First-principles data

Crystal  Symmetry  Case  Method  Remark  Result
bare rutile SnO2(110)  -  ordered monolayer of the phosphonic acid C4H11O3P (R-PO(OH)2 → RPO3H* + H*, R = butyl, H* on a surface anion), 2.33 molecules per nm², 1 per cell  rev-vdW-DF2  sensitive to the slab's thickness; protons moved, so the layer isn't quite the equation's product  number of gauche bonds in the tails 0 per cell; mean number of bonds to the surface 2 per molecule; mean bond length from the molecule's O to the surface's Sn 2.08 Å
gaseous Cu(dmae)2  -  name: bis(2-dimethylaminoethoxo)copper  r²SCAN-D4//ωB97X-D3(BJ)  not checked against measurements  vertical ionization energy 6.38 eV; adiabatic ionization energy 6.05 eV; adiabatic electron affinity (the anion is rearranged) 0.71 eV
the second transition state in the aqueous cleavage of the Si-O bond of Si(OH)3-OB(OH)2 (a cluster model of borosilicate glass) by OH⁻ with N(CH3)4⁺  -  3 further explicit waters, etchant at 1 mol/L, its parts already together, associative path; at this point: Si-O breaks  ωB97M-V/SMD//B3LYP-D4  -  Si-O Wiberg bond order (bond to the leaving group) 0.24; intrinsic atomic orbital charge on the central Si 1.89 e; intrinsic atomic orbital charge on the leaving O -0.86 e
N2H4(ads) → NH2NH(ads) + H(ads) on Mo(321) at an I precoverage of 6.3 nm⁻²  -  1.11 nm² cell  harmonic transition-state theory on RPBE//rev-vdW-DF2  the barrier may be too high, as the path starts above the reactants' lowest state  log10 of the forward rate constant in s⁻¹ (200 °C) 5.7; log10 of the forward rate constant in s⁻¹ (300 °C) 7.0; log10 of the forward rate constant in s⁻¹ (400 °C) 7.8; log10 of the backward rate constant in s⁻¹ (300 °C, per site at unit coverages) 1.4
the gas-phase ion-pair formation e⁻ + Fe(CO)3(PH3) → Fe(CO)2(PH3)⁻ + CO⁺ + e⁻  -  -  CCSD(T)//ωB97X-D3(BJ)  not checked against measurements; some of this molecule's thresholds have a large triples correction; a ground state's spin is unsure; spin-contaminated  thermochemical threshold energy at 0 K 14.53 eV
4H-carborundum  P6_3mc  O at an interstitial site paired with a Ga substitutional on Si (O_i–Ga_Si), 4H polytype, charge +1, on the Si site with 4 C at 1.88 to 1.89 Å and the C site with 4 Si at 1.88 to 1.90 Å  r2SCAN meta-GGA  -  Bader charge of Si (one atom 3.0 Å from the defect's centre) 2.79 e; Bader charge of C (mean over 2 atoms 3.3 Å from the defect's centre) -2.75 e; Bader charge of Si (mean over 2 atoms 3.6 Å from the defect's centre) 2.78 e; Bader charge of C (mean over 2 atoms 3.7 Å from the defect's centre) -2.78 e; Bader charge of Si (one atom 3.9 Å from the defect's centre) 2.75 e; Bader charge of C (mean over 2 atoms 4.3 Å from the defect's centre) -2.71 e
reaction Ru(cymene)(tmm)* → Ru(cyclo[C(C(CH3)2)CHCHC(CH3)CHCH])(tmm)* + H* on Ru(0001) precovered with 7.5 CO per nm²  -  1.59 nm² cell, cymene: p-cymene, tmm: trimethylenemethane  r²SCAN+rVV10//rev-vdW-DF2  the same calculation in rev-vdW-DF2 missed its lab check on clean surfaces' barriers; the barrier may be far too high, as the path may not begin at the reactant's lowest pose; any barrier to entering the layer is left out  energy of the transition state relative to the gas-phase reactant -1.47 eV
ScF3(100), fivefold site  -  reaction Sc(dmae)* + F* + Hdmae(g) → Sc(dmae)2* + HF(g) (dmae = 2-dimethylaminoethoxide) at a top Sc atom (originally bonded to 5 F), 1.62 nm² cell  rev-vdW-DF2//r²SCAN+rVV10  not checked against measurements; a state may be metastable; includes a rearrangement of the surface  reaction energy of the ligand's uptake -0.31 eV
amorphous oxide of In and Ga in the atomic ratio 1:5  -  O atom (bonded to 1 In and 2 Ga at 1.97 to 2.10 Å), defect-free, quenched sample 4  r²SCAN with semicore states  such values missed their lab check; a learned potential made the glass  quadrupole coupling C_Q of ¹⁷O 5.02 MHz
diamond cubic elemental silicon  -  Fe at an interstitial site paired with a substitutional C atom (Fe_i–C_Si), net spin 3 μB at charge +1 and 2 μB at charge 0, in a metastable form at charge 0  HISS + one-dimensional multiphonon theory with HSE06 coupling  the pair isn't bound at some charges; from an extrapolated curve; near or past the s-wave limit, so it only shows fast capture; depends on where the coupling is taken; such values missed their lab check badly, and real capture can be far faster  direct multiphonon capture cross-section at 300 K (electron capture at charge +1) 7.2e-13 cm²
adsorbate-free Ge(001)-(2×1)  -  reaction SiH3CH3(g) → SiH3* + CH3* (dissociative adsorption; the two halves go to neighbouring atoms of two dimers in one row) at whichever two nearby dimer atoms give the lowest path (bare Ge and bare Ge), 2.56 nm² cell  RPBE//r²SCAN+rVV10  r2SCAN+rVV10 missed its lab check on barriers; a lower path may exist  activation barrier (from the adsorbed state) 1.54 eV; transition-state energy (relative to the separated reactants) 1.72 eV; reverse barrier 2.14 eV; overall barrier (largest rise from any state to a later one) 1.72 eV
borosilicate glass with an atomic ratio B:Si = 4:15 (modeled as Si30B8O72)  -  reaction Si-O + NH3 → Si-NH2 + H-O of one molecule with one Si-O bond, at one 1.63 Å bond picked for a low transition state and for a low product, with the attacked Si bonded to 4 O, and the leaving O to 1 B and 1 Si at an angle of 137° to the bond  PBE0-D3(BJ) on r²SCAN+rVV10 geometries  the glass is a bond-switching model  theoretical gap of the cell at Γ (before the molecule comes) 8.28 eV; theoretical gap of the cell at Γ (with the molecule beside it, before it reacts) 7.81 eV; theoretical gap of the cell at Γ (at the transition state) 6.97 eV; theoretical gap of the cell at Γ (in the product) 7.66 eV
substitutional fluorine impurity (F_O) in amorphous In-Ga-Zn-O of composition In:Ga:Zn = 1:3:2  -  mean over sites, Fermi level at the conduction band minimum, against ½F2 and ½O2  r2SCAN meta-GGA  a learned potential made the glass; not checked against measurements  formation energy (charge +1) -0.57 eV
N on O's site near the interface of amorphous HfO2 on amorphous InGaZn4O7  -  0.8 Å into the amorphous InGaZn4O7 from interface 2, at a site bonded to 1 Hf + 1 In + 2 Zn  TASK  one site in one model; the glass itself may hold the carrier; includes a wider rearrangement of the stack; not converged with the cell's size; the same calculation in HSE06 missed its lab check  transition level above valence band of amorphous InGaZn4O7 (+5/+4) 0.47 eV
the aqueous cleavage of the In-O bond of In(OH)2(H2O)-OSi(OH)3 (a cluster model of a silicate of In) by HF with H3O⁺  -  3 further explicit waters, etchant at 1 mol/L, its parts already together, a path on which the metal first binds the new group  r²SCAN-D4/SMD//B3LYP-D4  this method missed its lab check; the metal has fewer neighbors than in many solids, so may react far more easily than its film; the metal may hold too few waters; ωB97M-V's barriers on metals are below measured ones; forms with a further bridge, which can be much lower, were left out  Gibbs energy barrier at 25 °C (largest rise from the reactants or any minimum reached first) 41.4 kJ/mol; log10 of the Eyring rate per bond in s⁻¹ (25 °C, 1 mol/L of preassociated etchant) 5.5
the aqueous cleavage of the Ga-Sb bond of Ga(OH)2(H2O)-SbH2 (a cluster model of GaSb) by acid hydrolysis with H3O⁺  -  3 further explicit waters, etchant at 1 mol/L, hydrolysis  PBE0-D3(BJ)/SMD//B3LYP-D4  this method missed its lab check; includes the metal's uptake of water; the metal may hold too few waters  Gibbs energy of the product complex relative to the separated reactants (25 °C) 20.8 kJ/mol